DFT results

| Compound | Case | Method | Remark | Adsorption-induced change in cell dipole moment, positive with the positive end outward [e Å] | Zero-point energy (ZPE) contribution to the adsorption energy [eV] | Adsorption entropy from harmonic vibrational frequencies at 250 °C and 1 bar [J/(mol K)] |
|---|---|---|---|---|---|---|
| amorphous HfO2 with 6.7 OH per nm², carrying the product of O-H* + WF6 → O-WF5* + HF | H2 adsorbed, 1.19 nm² cell | r2SCAN+rVV10 | one patch of a glass that a learned potential made; the precursor's own reaction is doubtful | 0.04 | 0.08 | -86 |